Calculations on NdOsB4 (Pbam) with r2SCAN meta-GGA yield a shear modulus of 183 GPa and a Young's modulus of 435 GPa. Calculations on a (131)-oriented surface of ordered Ta$_{1.5}$Nb$_{0.5}$Si (Cmmm, no. 65) with DFT (PBEsol) yield a work function of 4.43 eV. With r2SCAN meta-GGA, we obtain for TiRuCl$_{7}$ (Pnn2, no. 34) (remark: the magnetic order is undecided) a net moment of 0.11 μB per atom. Calculations on a neutral Se-site vacancy in TlGdSe$_{2}$ (P6$_{3}$/mmc, no. 194) with r2SCAN meta-GGA yield a change of the net moment by a vacancy of 0.00 μB. With r2SCAN meta-GGA, we obtain for Pt$_{5}$In$_{3}$ (Cmmm, no. 65) a volume of 16.9 Å³ per atom. Calculations on ReAl (P4/nmm) with r2SCAN meta-GGA yield a shear modulus of 161 GPa and a Young's modulus of 394 GPa. Calculations on CuSc$_{3}$SiS$_{7}$ (P6$_{3}$, no. 173) with HSE06 hybrid DFT yield a computed band gap of 2.56 eV. Calculations on TaMnGa$_{4}$Al$_{2}$ (P-4m2, no. 115) with r2SCAN meta-GGA yield an energy of formation of -0.19 eV per atom.